DFT results

* LuAu₂ (I4/mmm), constrained to the ScAu₂ lattice: DFT (PBEsol) resistivity times mean free path, ρλ (mean over directions) 14.58 10⁻¹⁶ Ω m², resistivity times mean free path, ρλ (in the basal plane) 14.79 10⁻¹⁶ Ω m², resistivity times mean free path, ρλ (along c) 14.18 10⁻¹⁶ Ω m², Poisson's ratio (Hill average) 0.348
* TaSiC₂ (P4̄m2): DFT (PBEsol) resistivity times mean free path, ρλ (mean over directions) 10.77 10⁻¹⁶ Ω m², resistivity times mean free path, ρλ (in the basal plane) 9.418 10⁻¹⁶ Ω m², resistivity times mean free path, ρλ (along c) 15.12 10⁻¹⁶ Ω m², Poisson's ratio (Hill average) 0.369, longitudinal speed of sound in a polycrystal 5.979 km/s, transverse speed of sound in a polycrystal 2.724 km/s
* Mo₂AsSb (P6̄m2): DFT (PBEsol) resistivity times mean free path, ρλ (mean over directions) 12.32 10⁻¹⁶ Ω m², resistivity times mean free path, ρλ (in the basal plane) 13.16 10⁻¹⁶ Ω m², resistivity times mean free path, ρλ (along c) 10.93 10⁻¹⁶ Ω m², Poisson's ratio (Hill average) 0.272, longitudinal speed of sound in a polycrystal 5.744 km/s, transverse speed of sound in a polycrystal 3.215 km/s
* TiWGe2 (P4mm): r2SCAN meta-GGA resistivity times mean free path, ρλ (mean over directions) 11.76 10⁻¹⁶ Ω m², resistivity times mean free path, ρλ (in the basal plane) 9.095 10⁻¹⁶ Ω m², Poisson's ratio (Hill average) 0.271, longitudinal speed of sound in a polycrystal 5.363 km/s, transverse speed of sound in a polycrystal 3.005 km/s, elastic Debye temperature 399.2 K
* TaVC (P3m1): r2SCAN meta-GGA resistivity times mean free path, ρλ (mean over directions) 23.06 10⁻¹⁶ Ω m², resistivity times mean free path, ρλ (in the basal plane) 24.39 10⁻¹⁶ Ω m², resistivity times mean free path, ρλ (along c) 20.80 10⁻¹⁶ Ω m², Poisson's ratio (Hill average) 0.285, longitudinal speed of sound in a polycrystal 6.180 km/s, transverse speed of sound in a polycrystal 3.388 km/s
* AgCuAl (P3m1): r2SCAN meta-GGA resistivity times mean free path, ρλ (mean over directions) 9.063 10⁻¹⁶ Ω m², resistivity times mean free path, ρλ (in the basal plane) 8.997 10⁻¹⁶ Ω m², resistivity times mean free path, ρλ (along c) 9.198 10⁻¹⁶ Ω m², Poisson's ratio (Hill average) 0.352, longitudinal speed of sound in a polycrystal 4.745 km/s, transverse speed of sound in a polycrystal 2.268 km/s
* TiTaCN (P4/mmm): DFT (PBEsol) resistivity times mean free path, ρλ (mean over directions) 7.098 10⁻¹⁶ Ω m², resistivity times mean free path, ρλ (in the basal plane) 7.177 10⁻¹⁶ Ω m², resistivity times mean free path, ρλ (along c) 6.947 10⁻¹⁶ Ω m², Poisson's ratio (Hill average) 0.236, longitudinal speed of sound in a polycrystal 7.561 km/s, transverse speed of sound in a polycrystal 4.442 km/s
* ZrHfCN (P4/mmm): DFT (PBEsol) resistivity times mean free path, ρλ (mean over directions) 11.32 10⁻¹⁶ Ω m², resistivity times mean free path, ρλ (in the basal plane) 11.73 10⁻¹⁶ Ω m², resistivity times mean free path, ρλ (along c) 10.57 10⁻¹⁶ Ω m², Poisson's ratio (Hill average) 0.203, longitudinal speed of sound in a polycrystal 7.137 km/s, transverse speed of sound in a polycrystal 4.358 km/s